Simulation summary

According to HISS, BaGeO3 in R-3 has a theoretical E_gap of 6.01 eV.

At the r2SCAN+SOC level, W2CuPd3 in Pmm2 shows a theoretical E_gap of 0.00 eV.

According to HSE06, NaGeSb in P6_3mc has a theoretical E_gap of 0.48 eV.

According to DD-RSH-CAM, AlBN2 in R3m (at 15 GPa) has a theoretical E_gap of 5.06 eV.